Q: What does RPBE give for platinum impurity at the CSL Σ5 (210)[001] symmetric tilt boundary in fcc iridium (solute concentration at the boundary of 1 atom/0.83 nm²) (remark: only its sign in r2SCAN was checked against measurements; the fracture surfaces are metastable)?
A: The Δ(2γ_int) per solute atom in the Rice-Wang model, solute at its most stable site on either fracture surface (negative = embrittling) is -0.50 eV.

Q: What does RPBE give for Sc at the Σ11 (332)[1-10] symmetric tilt grain boundary in bcc Mo (one solute atom per 0.93 nm²) (remark: only its sign in r2SCAN was checked against measurements)?
A: The Δ(2γ_int) per solute atom in the Rice-Wang model, solute in the as-cleaved position (negative = embrittling) is -0.33 eV.

Task: estimate the DFT (PBEsol) result for Al substituting for Si at the coincidence interface of tetragonal MoSi2(110) with Ti(0001) (one solute atom per 0.71 nm², matched at 4:9 surface cells, rotated by 0.1°, Ti strained by 2.8% and 2.5%) (remark: the same calculation in r2SCAN missed its lab check; an idealized interface, with no sites tried inside the Ti; a lower structure may exist; the conductor would break within itself first).
Answer: effect of solute on work of separation, per solute atom, Rice-Wang (positive = cohesion-enhancing, negative = embrittling), MoSi2-side fracture surface carrying the solute -0.50 eV

Task: estimate the RPBE result for phosphorus substituted for nickel at the (111) twin boundary in MnP-structured NiSi (solute concentration at the boundary of 1 atom/1.14 nm²) (remark: not checked against measurements; the cut leaves faces that lie above the crystal's plain ones).
Answer: Δ(2γ_int) per solute atom in the Rice-Wang model, solute in the as-cleaved position (negative = embrittling) -2.05 eV

Q: What does DFT (PBEsol) give for In at the [-111] Σ13 (431) symmetric tilt grain boundary in fcc Cu (solute concentration at the boundary of 1 atom/0.98 nm²) (remark: only its sign in r2SCAN was checked against measurements)?
A: The Δ(2γ_int) per solute atom in the Rice-Wang model, solute at its most stable site on either fracture surface (negative = embrittling) is -0.41 eV.

Task: estimate the r2SCAN meta-GGA result for an Si-site Ru substitution at the coincidence interface joining tetragonal WSi2(110) to Si-terminated 3C-SiC(111) (A = 0.71 nm² per solute, coincidence lattice of 4:9 surface meshes, azimuthal rotation 0.2°, SiC strained by -1.7% and -2.5%) (remark: this method missed its lab check; an idealized interface, with no sites tried inside the SiC).
Answer: effect of solute on work of separation, per solute atom, Rice-Wang (positive = cohesion-enhancing, negative = embrittling), WSi2-side fracture surface carrying the solute -0.24 eV and ΔW_sep/A, solute on the WSi2 fracture surface -0.05 J/m^2

Q: What does DFT (PBEsol) give for Sn substituting for Al at the Σ3 (112)[1-10] symmetric tilt grain boundary in CsCl-type RhAl (one solute atom per 0.87 nm²) (remark: not checked against measurements)?
A: The Δ(2γ_int) per solute atom in the Rice-Wang model, solute at its most stable site on either fracture surface (negative = embrittling) is -1.39 eV.

Task: estimate the DFT (PBEsol) result for Nb at the Mo(110)/β-Si3N4(0001) coincidence interface (A = 1.05 nm² per solute, coincidence lattice of 15:2 surface meshes, azimuthal rotation 19.5°, Si3N4 strained by 3.6% and 1.5%) (remark: the same calculation in r2SCAN missed its lab check; an idealized interface, with no sites tried inside the Si3N4; the fracture surfaces are metastable; the parted face has a broken bond, near which the guest sits; includes a transfer of charge that parted faces wouldn't have).
Answer: effect of solute on work of separation, per solute atom, Rice-Wang (positive = cohesion-enhancing, negative = embrittling), Si3N4-side fracture surface carrying the solute -0.32 eV

Q: What does r2SCAN meta-GGA give for interfacial F at coincident Ir(111)/w-AlN(000-1) (N-terminated) (A = 0.77 nm² per solute, coincidence lattice of 4:3 surface meshes, azimuthal rotation 30°, AlN strained by 1% and 1%) (remark: this method missed its lab check; an idealized interface, with no sites tried inside the AlN; a lower, rearranged form isn't counted; a lower, rearranged form on a fracture surface isn't counted; the fracture surfaces are metastable; includes a transfer of charge that parted faces wouldn't have)?
A: The effect of solute on work of separation, per solute atom, Rice-Wang (positive = cohesion-enhancing, negative = embrittling), AlN-side fracture surface carrying the solute is -0.83 eV and the ΔW_sep/A, solute on the AlN fracture surface is -0.17 J/m^2.

Q: What does r2SCAN meta-GGA give for palladium substituting for aluminum at the (211) twin boundary in θ-CuAl2 (solute concentration at the boundary of 1 atom/0.74 nm²) (remark: not checked against measurements)?
A: The Δ(2γ_int) per solute atom in the Rice-Wang model, solute at its most stable site on either fracture surface (negative = embrittling) is -0.02 eV, the change in work of separation per unit area (solute at its most stable site on either fracture surface) is 0.00 J/m^2 and the segregation energy at the free surface for the solute in its preferred site on either fracture surface, zero at a substitutional site in bulk CuAl2 (negative = segregates) is -0.72 eV.

Task: estimate the DFT (PBEsol) result for Bi segregated to the coincidence interface between Cu(111) and Ti(0001) (one solute atom per 0.66 nm², with Ti strained -0.6% and -0.6% to fit a 4:3 surface-cell match at 30° rotation) (remark: the same calculation in r2SCAN missed its lab check; an idealized interface, with no sites tried inside the Ti; the conductor would break within itself first).
Answer: free-surface minus interface segregation energy per solute atom (Rice-Wang, negative = embrittling), with the solute on the Ti fracture surface -2.70 eV

Task: estimate the RPBE result for interstitial B at the coincidence interface of tetragonal MoSi2(110) with Ru(0001) (one solute atom per 1.24 nm², matched at 7:19 surface cells, rotated by 4.2°, Ru strained by 1.6% and 1.3%) (remark: the same calculation in r2SCAN missed its lab check; an idealized interface, with no sites tried inside the Ru; the conductor would break within itself first).
Answer: effect of solute on work of separation, per solute atom, Rice-Wang (positive = cohesion-enhancing, negative = embrittling), MoSi2-side fracture surface carrying the solute 0.18 eV

Q: What does RPBE give for interfacial B at coincident Ru(0001)/TiN(001) (A = 1.01 nm² per solute, coincidence lattice of 16:11 surface meshes, azimuthal rotation 4.3°, TiN strained by 3.1% and -0.2%) (remark: the same calculation in r2SCAN missed its lab check; an idealized interface, with no sites tried inside the TiN)?
A: The free-surface minus interface segregation energy per solute atom (Rice-Wang, negative = embrittling), with the solute on the Ru fracture surface is 0.51 eV.

Task: estimate the DFT (PBEsol) result for Co on the Ti site at the (131) twin boundary in C54 TiSi2 (one solute per 0.73 nm² of boundary, lattice parameters ordered a < b < c) (remark: not checked against measurements).
Answer: Δ(2γ_int) per solute atom in the Rice-Wang model, solute in the as-cleaved position (negative = embrittling) -0.36 eV

Task: estimate the r2SCAN meta-GGA result for tin segregated at the Cu(001)∥TiN(001) coincidence interface (A = 0.83 nm² per solute, coincidence lattice of 13:9 surface meshes, azimuthal rotation 33.7°, TiN strained by 1.5% and 1.5%) (remark: this method missed its lab check; an idealized interface, with no sites tried inside the TiN).
Answer: free-surface minus interface segregation energy per solute atom (Rice-Wang, negative = embrittling), with the solute on the Cu fracture surface -0.86 eV and change in the Griffith work of interfacial separation due to the solute (solute on the Cu fracture surface) -0.17 J/m^2

Task: estimate the DFT (PBEsol) result for an Si-site Ru substitution at the coincidence interface joining tetragonal MoSi2(110) to Si-terminated 3C-SiC(111) (A = 0.71 nm² per solute, coincidence lattice of 4:9 surface meshes, azimuthal rotation 0.1°, SiC strained by -2% and -2.3%) (remark: the same calculation in r2SCAN missed its lab check; an idealized interface, with no sites tried inside the SiC; includes a transfer of charge that parted faces wouldn't have).
Answer: effect of solute on work of separation, per solute atom, Rice-Wang (positive = cohesion-enhancing, negative = embrittling), SiC-side fracture surface carrying the solute 1.04 eV